Calculated properties

| Compound | System | Functional | Remark | Result |
|---|---|---|---|---|
| gas-phase silyl group transfer between MoI4 and SiHCl3 producing Mo(SiCl3)I3 and HI | - | r2SCAN-D4//ωB97X-D3(BJ) | not checked against measurements | ΔHr(T = 298 K) 96.0 kJ/mol |
| the gas-phase oxidative addition Ru(C2H5)Cp(CO) + HBr → RuH(C2H5)CpBr(CO) | - | ωB97M-V//ωB97X-D3(BJ) | this method missed its lab check on transition metals' reaction enthalpies; a species has a lower, rearranged form | ΔHr(T = 298 K) -61.1 kJ/mol; molar Gibbs energy change on reaction at 100 °C and a pressure of 1 bar -5.4 kJ/mol; molar Gibbs energy change on reaction at 200 °C and a pressure of 1 bar 9.8 kJ/mol; molar Gibbs energy change on reaction at 300 °C and a pressure of 1 bar 25.0 kJ/mol; molar Gibbs energy change on reaction at 400 °C and a pressure of 1 bar 40.1 kJ/mol |
| vapor-phase SiHCl insertion into a bond of Si(CH3)4 producing CH3SiHClSi(CH3)2CH3 | - | r2SCAN-D4//ωB97X-D3(BJ) | - | ΔHr(T = 298 K) -207.1 kJ/mol |
| gas-phase protolysis Ru(EtCp)(dmpd) + HI → Ru(dmpd)I + EtCpH | EtCpH: 1-ethylcyclopentadiene, dmpd: 2,4-dimethylpentadienyl | PBE0-D3(BJ)//ωB97X-D3(BJ) | the same calculation in ωB97M-V missed its lab check on transition metals' reaction enthalpies | ΔHr(T = 298 K) 119.2 kJ/mol |
| RhH(PF3)4 + OH → Rh(PF3)4 + H2O (abstraction, gas phase) | - | r2SCAN-D4//ωB97X-D3(BJ) | the same calculation in ωB97M-V missed its lab check on transition metals' reaction enthalpies | ΔHr(T = 298 K) -164.1 kJ/mol |
| gas-phase ligand-exchange reaction TaHF4 + SiH4 → TaH2F3 + SiH3F | - | r2SCAN-D4//ωB97X-D3(BJ) | not checked against measurements | ΔHr(T = 298 K) 70.6 kJ/mol |
| protolytic elimination of C2H6 from Ga(C2H5)(CH3O)2 + CH3OH to form Ga(CH3O)3 in the gas phase | - | ωB97M-V//ωB97X-D3(BJ) | - | ΔHr(T = 298 K) -55.0 kJ/mol; molar Gibbs energy change on reaction at 100 °C and a pressure of 1 bar -50.6 kJ/mol; molar Gibbs energy change on reaction at 200 °C and a pressure of 1 bar -49.1 kJ/mol; molar Gibbs energy change on reaction at 300 °C and a pressure of 1 bar -47.4 kJ/mol; molar Gibbs energy change on reaction at 400 °C and a pressure of 1 bar -45.6 kJ/mol |
| the gas-phase ligand exchange MoI4 + SiCl4 → MoClI3 + SiCl3I | - | PW6B95-D3(BJ)//ωB97X-D3(BJ) | not checked against measurements | ΔHr(T = 298 K) 29.6 kJ/mol |
| gas-phase protolysis Rh(EtCp)(cod) + HCOOH → Rh(HCOO)(cod) + EtCpH | EtCpH: 1-ethylcyclopentadiene, cod: 1,5-cyclooctadiene | r2SCAN-D4//ωB97X-D3(BJ) | the same calculation in ωB97M-V missed its lab check on transition metals' reaction enthalpies | ΔHr(T = 298 K) 63.0 kJ/mol |
| the gas-phase protolysis Ga(NH2)F2 + NH3 → Ga(NH2)2F + HF | - | CCSD(T)//ωB97X-D3(BJ) | - | ΔHr(T = 298 K) 37.3 kJ/mol |
| gas-phase protolysis Sc(Me-amd)3 + N2H4 → Sc(Me-amd)2(NH2NH) + HMe-amd | HMe-amd: N,N'-dimethylacetamidine, Me-amd: N,N'-dimethylacetamidinate | ωB97M-V//ωB97X-D3(BJ) | this method missed its lab check on transition metals' reaction enthalpies | ΔHr(T = 298 K) 55.1 kJ/mol; molar Gibbs energy change on reaction at 100 °C and a pressure of 1 bar 38.2 kJ/mol; molar Gibbs energy change on reaction at 200 °C and a pressure of 1 bar 32.7 kJ/mol; molar Gibbs energy change on reaction at 300 °C and a pressure of 1 bar 26.9 kJ/mol; molar Gibbs energy change on reaction at 400 °C and a pressure of 1 bar 21.0 kJ/mol |
| gas-phase abstraction SiH(N(CH3)2)3 + Br → SiH(N(CH2)(CH3))(N(CH3)2)2 + HBr | - | PW6B95-D3(BJ)//ωB97X-D3(BJ) | - | ΔHr(T = 298 K) 11.8 kJ/mol |